Computed values

Crystal & Case & Method & Remark & Reaction energy of the ligand's uptake [eV] \\
\hline
fluorine-terminated m-ZrO$_{2}$($\bar{1}$11) with a F surface density of 18.0 nm⁻² & reaction Zr* + F* + CH4(g) → Zr(CH3)* + HF(g) at a top Zr atom (originally bonded to 6 F; already out on the surface, 6.4 Å from its lattice site), rebuilt surface structure, A$_{cell}$ = 1.33 nm² & r2SCAN+rVV10 & not checked against measurements; includes a rearrangement of the surface; the surface has many rebuilt forms, and lower ones may exist; the surface is metastable, as it has a lower form & 2.36 \\
HfF4(100) with one added HfF4 unit & reaction Hf(CO)* + CO(g) → Hf(CO)2* at the added Hf atom (originally bonded to 6 F), 1.52 nm² cell & rev-vdW-DF2//r2SCAN+rVV10 & not checked against measurements & -0.28 \\